Calculated properties

Task: estimate the rev-vdW-DF2 result for gaseous Zr(C4H9Se)2(C5H5)2 (C4H9Se has SMILES CC(C)(C)[Se-]) (from the crystal with space group P41212, 4 formula units per primitive cell).
Answer: dipole moment μ 1.76 D, lowest harmonic frequency 24 cm-1, ⟨Zr–Se⟩ 2.644 Å and ⟨Zr–C⟩ 2.531 Å

Q: What does harmonic transition-state theory on r²SCAN+rVV10//rev-vdW-DF2 give for the breakdown of surface-bound CH3 to adsorbed CH2 and one H adatom on molybdenum (110) precovered with 5.3 × 10¹⁴ CH3/cm² (1.12 nm² cell) (remark: the same calculation in rev-vdW-DF2 missed its lab check on clean surfaces' barriers; the layer rearranges into a higher form than its reference, and a lower one may exist)?
A: The 300 °C reverse rate constant per site at unit coverages, log10(k/s⁻¹) is 2.9.

Q: What does harmonic transition-state theory on rev-vdW-DF2 give for TaI4* → TaI3* + I* on the Si-terminated TaSi2(10-12) surface (remark: this method missed its lab check on barriers)?
A: The base-10 logarithm of the forward reaction rate constant in s⁻¹ at 200 °C is 12.1, the base-10 logarithm of the forward reaction rate constant in s⁻¹ at 300 °C is 12.1 and the base-10 logarithm of the forward reaction rate constant in s⁻¹ at 400 °C is 12.1.

Q: What does rev-vdW-DF2 give for CCHCH2CCCHCHC* → CHCCCH2CHC* + CHC* on Rh(211)?
A: The C···C distance in the TS, breaking bond is 1.96 Å, the TS imaginary mode frequency with a frozen slab (absolute value) is 558 cm-1, the net Bader charge on the adsorbate in the activated complex is -1.17 e and the zero-point vibrational energy correction to the forward reaction barrier is -0.08 eV.

Q: What does HSE06 + transition-state theory with r²SCAN prefactors give for V_O in a-In-Ga-Zn-O (In:Ga:Zn = 2:1:3) (162-atom sample no. 3) (remark: a learned potential made the glass; not checked against measurements; a lower path may be missing)?
A: The effective activation energy of defect diffusion, charge state +2, 100 to 400 °C is 1.40 eV and the log10 of the Arrhenius prefactor of the diffusivity in cm²/s for charge +2 between 100 and 400 °C is -0.8.

Task: estimate the ωB97M-V/SMD//B3LYP-D4 with no outer waters result for N2H5⁺ in water (singlet, protonated at amine N; ligand, in any protonation state: hydrazine).
Answer: intrinsic atomic orbital (IAO) charge of the most negative donor atom -0.55 e and IAO partial charge of the most positively charged hydrogen atom 0.402 e

Task: estimate the DFT-PBEsol result for rutile TiO2 ((101) film clamped to the lattice of MoO2, space group P1, the ideal rutile cell's axes, single domain at 0 K and fixed strain) (remark: the same calculation in r2SCAN+rVV10 missed its lab check; undoped rutile TiO2 comes out much too soft).
Answer: minimum eigenvalue of the total (electronic + ionic) dielectric tensor 77.6, intermediate principal static dielectric constant 101 and maximum static dielectric eigenvalue ε_max 212

Q: What does r²SCAN-D4/SMD//B3LYP-D4 give for aqueous-phase Si–F bond breaking induced by the OH⁻ ion in Si(SiH3)3–F (model cluster for halogen-etched silicon) (6 further explicit waters, etchant at 1 mol/L, associative path) (remark: this method missed its lab check; rough, as its top isn't a saddle)?
A: The activation free energy at 25 °C (largest rise from the reactants or any earlier minimum) is 23.9 kJ/mol and the common logarithm of the transition-state theory (TST) rate per bond per second in 1 molar etchant at 25 °C is 8.6.

Task: estimate the PBEsol on r²SCAN geometries result for the model's 2 O atoms bonded to two Hf and two Ti in the amorphous HfO2 in a stack of TiN(001)/a-HfO2/TiN(001) stack with 5.2 extra O atoms per nm² (remark: atoms' shifts narrowly missed their lab check; one small model of the interface; the stack has a lower, rebuilt form; the shift's zero is unsure by a few tenths of an eV).
Answer: avg. initial-state O 1s BE shift vs. the mean BE in a-HfO2, 3–5.5 Å from the metal 0.39 eV, minimum initial-state ΔE_B(O 1s) relative to the mean E_B at 3–5.5 Å from the metal in amorphous HfO2 0.38 eV and highest oxygen 1s core-level binding-energy shift (initial state) from the average over the amorphous HfO2 region 3 to 5.5 Å from the metal 0.40 eV

Q: What does r²SCAN on r²SCAN+rVV10 geometries give for a surface O atom (bonded to H and Si, and to Al of the adsorbate; donating an H bond to O; 0.1 Å below the adsorbate-free surface's top heavy atom) beside the adsorbed product of the step O-H* + AlMe2Cl → O-AlMeCl* + CH4 on (101)-oriented α-cristobalite SiO2 with a single-silanol surface concentration of 4.9 × 10¹⁴ cm⁻² (coverage 0.61 per nm²) (remark: the product may have lower forms)?
A: The Bader charge on O in the ground state is -1.53 e and the QTAIM charge of O in the presence of the core hole, including the hole's charge is -0.93 e.

Q: What does TASK give for O-vacancy defect near the interface of an amorphous Al2O3 film on amorphous InGaZnO4 (2.0 Å into the amorphous Al2O3 from interface 1, at a site bonded to 2 Al + 1 In) (remark: one site in one model; a lower structure may be missing; the same calculation in HSE06 missed its lab check)?
A: The (+2/0) charge transition level above the a-InGaZnO4 VBM is 2.13 eV.

Q: What does r²SCAN+rVV10 give for titanium-doped wurtzite GaN (18.8% of the cation sites) with 6.25% compensating cation vacancies (stress-free, one quasi-random Ga36Ti9N48 cell, single domain) (remark: not checked against measurements)?
A: The C11 is 295 GPa, the C12 is 129 GPa, the C13 is 100 GPa, the C33 is 297 GPa and the C44 is 79 GPa.

Task: estimate the DFT-r2SCAN result for Al substituting for W in an amorphous SiO2 capacitor with W(110) electrodes and 1.8 additional O atoms per nm² (in the electrode's outer plane at interface 1, at a site bonded to 2 O + 8 W, 8.8×10¹³ per cm²) (remark: one site in one model; not checked against measurements).
Answer: formation energy at the electrode's Fermi level (against fcc Al and bcc W) -0.69 eV

Task: estimate the ωB97M-V//ωB97X-D3(BJ) result for gaseous AlMe(OtBu) (name: (tert-butoxo)(methyl)aluminium) (remark: not checked against measurements).
Answer: vertical ionization energy 6.92 eV, adiabatic IP 6.06 eV, EA (vertical) 0.80 eV, EA_ad 1.13 eV and anion VDE 1.35 eV

Q: What does DFT-r2SCAN give for selenium at the oxygen position (SeO) in alpha-aluminium oxide (net spin 1 μB at charge +1 and 0 μB at charge 0) (remark: one charge is never the lowest (negative U); such values missed their lab check)?
A: The energy released on relaxing charge state +1 from the equilibrium geometry of charge state 0 to its own is 1.06 eV, the Huang–Rhys factor in charge state +1, starting from the geometry of charge state 0 is 15, the effective vibrational energy ħΩ of the charge +1 state along the +1/0 configuration coordinate is 58 meV, the energy released on relaxing charge state 0 from the equilibrium geometry of charge state +1 to its own is 1.16 eV, the Huang–Rhys factor in charge state 0, starting from the geometry of charge state +1 is 16 and the effective vibrational energy ħΩ of the charge 0 state along the +1/0 configuration coordinate is 63 meV.

Task: estimate the DFT-PBEsol result for substitutional phosphorus (PCu) in fcc copper (remark: this method missed its lab check).
Answer: hydrostatic strain-induced shift in formation energy at ΔV/V = -1.5% 15 meV, hydrostatic strain-induced shift in formation energy at ΔV/V = +1.5% -15 meV, E_f(ε) − E_f(0) for biaxial strain ε = -2% in the (111) plane 0 meV, E_f(ε) − E_f(0) for biaxial strain ε = +2% in the (111) plane -46 meV, formation energy relative to the unstrained crystal at -1% strain under [100] uniaxial stress -3 meV and formation energy relative to the unstrained crystal at +1% strain under [100] uniaxial stress -6 meV

Task: estimate the r²SCAN on PBEsol geometries result for randomly placed Al vacancies in Ru2Al3 (I4/mmm) (12.0 per 100 lattice sites, or 20% of the Al sites) (remark: the lattice partly rebuilt itself on relaxing; a cell changed shape, which a film might not allow; not fully relaxed).
Answer: g(E_F), electronic density of states per atom at the Fermi level 0.49 states/(eV atom)

Task: estimate the ωB97X-D3(BJ) result for the transition state of the gas-phase protolysis MoOCl4 + HN(CH3)2 → MoO(N(CH3)2)Cl3 + HCl (singlet path).
Answer: forming H–Cl bond length 1.46 Å and Mayer bond order of the developing hydrogen–chlorine bond 0.66

Task: estimate the DFT-r2SCAN result for oxygen at the nitrogen position neighboring carbon at the silicon position (ON–CSi) in beta-trisilicon tetranitride (charge -2, C1 symmetry, local vibrational mode: the highest of 2 found about its light atoms, an asymmetric Si-O-Si stretch) (remark: may lie within the host's longitudinal optical band).
Answer: ω_harm 1169 cm-1

Task: estimate the DFT-PBEsol result for AlN, layered hexagonal, buckling suppressed by constraint, cation-site dopants Ca (8.33%) and Zr (8.33%) (stress-free, one quasi-random Al40Ca4Zr4N48 cell) (remark: not checked against measurements).
Answer: relative energy with respect to the wurtzite phase 152.5 meV per formula unit

Task: estimate the transition-state theory on RPBE with r²SCAN+rVV10's prefactor result for a single Cu adatom at a B step (with a triangular microfacet) of Au(111) (remark: the same calculation in r2SCAN+rVV10 missed its lab check on barriers; the prefactor is assumed, and may be tenfold off).
Answer: k_ex,down per path (T = 25 °C) 1.4e+09 s⁻¹, k_ex,down per path (T = 100 °C) 6.4e+09 s⁻¹, k_ex,down per path (T = 250 °C) 3.6e+10 s⁻¹ and k_ex,down per path (T = 400 °C) 9.2e+10 s⁻¹

Task: estimate the DFT-r2SCAN result for [100](001) slip in nickel disilicide (Fm-3m) (between atomic planes 1.31 Å apart, under 2% tensile biaxial strain in the plane) (remark: not checked against measurements).
Answer: γ_usf, relaxed parallel as well as perpendicular to the slip plane 1497 mJ/m² and position of the unstable stacking fault as a fraction of the slip vector (normal and lateral relaxation) 0.31

Task: estimate the r²SCAN with semicore states result for the 54 Zn atoms in amorphous indium zinc oxide with an atomic In:Zn ratio of 1:3 (defect-free, quenched sample 2) (remark: such values missed their lab check; a learned potential made the glass).
Answer: all-site mean magnitude of C_Q (eQV_zz/h) for ⁶⁷Zn 20.4 MHz, average magnitude of C_Q(⁶⁷Zn) for the 38 Zn atoms bonded to 4 O 19.8 MHz and average magnitude of C_Q(⁶⁷Zn) for the 15 Zn atoms bonded to 5 O 20.1 MHz

Q: What does r²SCAN+rVV10 give for XeF2/c-TaN(100), clean surface, distorted (coverage 0.65 per nm², reacted: split into Xe (on Ta) and 2 × F (on Ta), 2 Xe-F bonds opened) (remark: the thin slab distorts; the surface is metastable, as it has a lower form)?
A: The non-local van der Waals contribution to the adsorption energy is -0.31 eV.

Q: What does PW6B95-D3(BJ)//ωB97X-D3(BJ) give for the formation of Ta(N(CH3)2)4(SiH3) and HN(CH3)2 from Ta(N(CH3)2)5 and SiH4 in the gas phase (remark: not checked against measurements)?
A: The enthalpy change of the reaction at 298 K is 61.8 kJ/mol.

Q: What does optB86b-vdW on r²SCAN geometries give for molybdenum at the tungsten position (MoW) in tungsten hemicarbide (P-31m) (remark: not checked against measurements)?
A: The dissolution energy of Mo with elemental bulk Mo and W as reference states is -0.21 eV.

Q: What does PBE0-D3(BJ) give for the gas-phase reaction W(CO)5(PMe3) → W(CO)4(PMe3) + CO (remark: this method missed its lab check)?
A: The bond dissociation energy at 298 K (as an enthalpy) is 205.4 kJ/mol and the entropy of reaction, ΔS_rxn (T = 298 K, P = 1 bar) is 154 J/(mol K).

Task: estimate the r²SCAN-D4/SMD//B3LYP-D4 result for Ge-Ge bond cleavage by F⁻ in the germanium cluster model GeH2(GeH3)-GeH3 in water (3 further explicit waters, etchant at 1 mol/L, direct path with no adduct) (remark: this method missed its lab check).
Answer: Gibbs free energy of association of the separated reactants into the reactant complex at 25 °C 34.8 kJ/mol, ΔG(separated reactants → intermediate) at 25 °C, with the bond cleaved and a new substituent on the central atom 136.4 kJ/mol, free energy of the Ge–O bond-forming/H-transfer transition state TS2 at 25 °C relative to the reactants at infinite separation 148.2 kJ/mol and G(product complex) − G(separated reactants) at 25 °C 72.4 kJ/mol

Task: estimate the PBEsol on rescaled r²SCAN geometries result for a self-supporting film (orientation (110), thickness 1.13 nm) of copper dialuminide (I4/mcm) (11 atomic layers, both faces Al-terminated and cut 0.77 Å above the next Cu layer) (remark: this method missed its lab check on elements' work functions).
Answer: electron work function 4.32 eV

Task: estimate the ωB97M-V//ωB97X-D3(BJ) result for gaseous Cu(OH)2 (name: dihydroxocopper) (remark: not checked against measurements; spin-contaminated).
Answer: vertical ionization energy 10.53 eV

Task: estimate the DFT-PBEsol result for perovskite SrTiO3 with 1 Zr for Ti in 4 formula units ((110) film at -2% biaxial strain, space group P1, pseudocubic axes a ≤ b, single domain at 0 K and fixed strain) (remark: the same calculation in r2SCAN+rVV10 missed its lab check; for one orientation of the dopants; the cell is polar, so this may be a frozen ferroelectric's response; r2SCAN+rVV10 missed a lab check of how strain shifts anatase's soft mode; omits the quantum motion that keeps real SrTiO3 non-polar).
Answer: field-induced polarization perpendicular to the film at 1 MV/cm, for the softer field polarity 7.80 μC/cm² and stored energy density at an out-of-plane field of 1 MV/cm in the softer direction 4.45 J/cm³

Task: estimate the CCSD(T)//PBE0-D3(BJ) result for the gas-phase reaction Zr(NMe2)2(OH)2 → Zr(NMe2)2(OH) + OH (remark: not checked against measurements).
Answer: bond dissociation energy at 298 K (as an enthalpy) 521.1 kJ/mol